DFT results

We ran LDA on HfTiCN (No. 187) (2/2 SL) and found that its theoretical density is 9.925 g/cc, its average nearest-neighbor distance is 2.167 Å, its unit-cell parameter a is 3.061 Å, its c-axis length is 10.41 Å, its avg. distance from N to its 6 NNs is 2.206 Å and its avg. distance from C to its 6 NNs is 2.185 Å.

When a sheet of GaSe (two layers, parallel, Se over a hollow) is calculated with revPBE+D3(BJ), the ionization energy is 5.4 eV.

We ran WC on Pt₃Pb₂TeS (No. 160) and found that its DOS within ~0.4 eV of EF is 0.306 states/eV per atom.

We ran PBE on BInP₂ (No. 115) and found that its bulk elastic modulus is 93 GPa.

We ran PET-OMat-S (machine-learned potential) on Co2Pd2BiSbAs2 (Pmm2) (1 + 1 superlattice) and found that its formation energy from the elements is -0.2 eV/atom.

We ran PBE on ordered CuIn₀.₅Ga₀.₅O₂ (No. 187) (2/2 SL) and found that its conduction-band effective mass is 0.46 m_e.

We ran PET-OMat-S (machine-learned potential) on Nb₃CN₂ (No. 187) and found that its G_Hill is 184.6 GPa, its Young's modulus (Voigt–Reuss–Hill average) is 458.4 GPa, its elastic constant C11 is 525.7 GPa, its elastic constant C12 is 166.6 GPa, its elastic constant C13 is 148.9 GPa and its elastic constant C33 is 700.2 GPa.

When ordered MoSTe₀.₅Se₀.₅ (No. 160) (2/2 SL) is calculated with PBE+D3(BJ), the formation energy from the elements is -0.7 eV/atom.

We ran r2SCAN on CoNiAsP (No. 164) (4/4 SL) and found that its theoretical E_gap is 0.0 eV.

We ran HSEsol on a sheet of SnS2 (two layers, parallel, S over Sn) and found that its ionization energy is 7.4 eV.

When a free-standing 2D crystal of ordered AlTe₀.₅Se₀.₅ (2L, parallel, top-layer Se over bottom-layer Te) is calculated with LDA, the theoretical Eg (direct) is 1.688 eV.

When CoNiSSe (No. 187) (4/4 SL) is calculated with MACE-MPA-0 (machine-learned potential), the formation energy from the elements is -0.2 eV/atom.

When a free-standing 2D crystal of BSb (boron antimonide) (180°-twisted bilayer, Sb-on-Sb stacking) is calculated with rev-vdW-DF2 (remark: doubtful), the interlayer separation d (center to center) is 3.947 Å.

When ZrMoN₂ (No. 187) is calculated with PBE, the theoretical density is 7.958 g/cc, the average nearest-neighbor distance is 2.213 Å, the unit-cell parameter a is 2.969 Å, the c-axis length is 5.880 Å and the avg. distance from Zr to its 6 NNs is 2.357 Å.

When WSiGe (No. 65) (1/1 SL) is calculated with PET-MAD-S 1.6 (machine-learned potential), the G_Hill is 152.9 GPa, the Young's modulus (Voigt–Reuss–Hill average) is 361.9 GPa, the Poisson's ratio (Hill) is 0.184, the isotropic aggregate VP is 5.963 km s⁻¹, the polycrystalline shear wave velocity is 3.713 km s⁻¹ and the elastic Debye temperature θD is 503.1 K.

We ran rev-vdW-DF2 on a sheet of Ge2SbScSe5 (two layers, parallel, Se over Se) and found that its interlayer binding energy Eb of the two sheets is 0.203 J m-2.